Simulation summary

[ωB97X-D3(BJ)] gaseous ZnFBr⁻, doublet, anion of: bromofluorozinc: Zn-F distance = 1.870 Å, Zn-Br distance = 2.444 Å, Br-Zn-F angle = 118 degrees